Simulation summary

r²SCAN+rVV10 gives Ti3Mo2 (I4/mmm) a formation energy of 0.0 eV/atom.
r²SCAN+U predicts that V5MgO12 (P1) has a formation energy of -2.5 eV/atom.
r2SCAN meta-GGA gives ZrHf3C4 (Pm-3m) a formation energy of -1.1 eV/atom.
HSE06+D3 predicts that Ag2ZnSiS4 (I-4) has a formation energy of -0.6 eV/atom.
HSE06 hybrid DFT predicts that SnCdCu2Se2S2 (C2) has a formation energy of -0.5 eV/atom.
r2SCAN meta-GGA gives InGa3Te4 (I422) a formation energy of -0.3 eV/atom.
r²SCAN+rVV10 gives InBiS3 (Pnma) a formation energy of -0.6 eV/atom.
r2SCAN meta-GGA predicts that rutile TiO2 has a formation energy of -3.3 eV/atom. As measured, it has a formation enthalpy of -944.6 kJ/mol (rutile, 298 K).
r2SCAN meta-GGA gives Tc4FeAl5 (Pmmm) a formation energy of -0.3 eV/atom.
DFT (PBEsol) predicts that Sc5S6 (C2/m) has a formation energy of -2.1 eV/atom.
r2SCAN meta-GGA gives RaGeO3 (R-3m) a formation energy of -2.3 eV/atom.
r2SCAN meta-GGA predicts that weberite Pb2Sb2O7 (Ima2) has a formation energy of -1.5 eV/atom.
r2SCAN meta-GGA gives TlCaSr (Pnma) a formation energy of -0.4 eV/atom.
HSE06 hybrid DFT gives Ti3GeO8 (I-42m) a formation energy of -2.7 eV/atom.
r2SCAN meta-GGA gives bcc As a formation energy of 0.6 eV/atom. In the lab, As (yellow) shows a formation enthalpy of 15 kJ/mol (298 K).
r2SCAN meta-GGA predicts that RuLi2O3 (C2/m) has a formation energy of -1.7 eV/atom.
r2SCAN meta-GGA predicts that WLu2O6 (P2/c) has a formation energy of -3.3 eV/atom.
HSE06 hybrid DFT predicts that TaBiCaO5 (Pbca) has a formation energy of -2.5 eV/atom.
r2SCAN meta-GGA predicts that Au5Pd5Mn2 (C2/m) has a formation energy of -0.3 eV/atom.
r2SCAN meta-GGA gives GaZn3TlO6 (R3m) a formation energy of -1.5 eV/atom.
r²SCAN+rVV10 predicts that pilsenite (Bi4Te3) (R-3m) has a formation energy of -0.2 eV/atom.
r²SCAN+rVV10 predicts that Ga4GeTe3 (Pm-3m) has a formation energy of -0.1 eV/atom.
HSE06 hybrid DFT gives AlGa3N4 (Pmn21) a formation energy of -0.8 eV/atom.
r2SCAN meta-GGA predicts that MnCa4O5 (I4/m) has a formation energy of -2.9 eV/atom.